{"formula": "nickel monoaluminide", "sg": "Pm-3m, cubic", "case": "point defect B_{i}, in 1 bar B2H6 + 1 bar H2, provided no compound precipitates", "xc": "DFT (r2SCAN)", "remark": "not checked against measurements", "log10 of the solubility in B atoms per host atom (100 °C)": -33.6, "log10 of the solubility in B atoms per host atom (400 °C)": -16.3, "log10 of the solubility in B atoms per host atom (800 °C)": -8.2}
{"formula": "ruthenium monoaluminide", "sg": "Pm-3m, cubic", "case": "point defect B_{i}, in 1 bar B2H6 + 1 bar H2, provided no compound precipitates", "xc": "RPBE on rescaled r²SCAN geometries", "remark": "not checked against measurements", "log10 of the solubility in B atoms per host atom (100 °C)": -5.6}
{"formula": "tantalum mononitride", "sg": "P-6m2, hexagonal", "case": "point defect B_{i}, B on the N site with the host atom pushed off it, p(B2H6) = p(H2) = 1 bar, assuming no compound formation", "xc": "PBEsol on rescaled r²SCAN geometries", "remark": "not checked against measurements", "log10 of the solubility in B atoms per host atom (100 °C)": -62.0, "log10 of the solubility in B atoms per host atom (400 °C)": -32.3, "log10 of the solubility in B atoms per host atom (800 °C)": -18.4}